PBE run on rhombohedral BaTiO3 in R3m, -0.8% (10-10) biaxial strain finished: calculated Eg = 2.36 eV [experiment: unstrained BaTiO3 (P4mm): band gap = 3.4 eV (bulk)]